DFT results

| Compound | System | Method | Remark | Initial-state O 1s core-level binding energy shift relative to the O average in the defect-free film [eV] | Initial-state contribution to the O 1s binding energy shift, referenced to the same atom with no defect present [eV] |
|---|---|---|---|---|---|
| amorphous InGaZnO4 (cooled at 270 K/ps) | O atom (bonded to 2 In and 1 Ga; 3.17 Å from the defect) at an O vacancy holding one H (charge +1; as H on metal; the missing O was bonded to 2 In and 2 Zn; nearest metals In at 1.9 Å, In at 2.4 Å, Zn at 2.8 Å, Zn at 2.8 Å and Zn at 3.0 Å) | r2SCAN | not checked against measurements; a learned potential made the glass; without the cell's charged background, about 0.2 eV higher per unit of positive charge; with the core hole its sign may differ | 0.30 | 0.07 |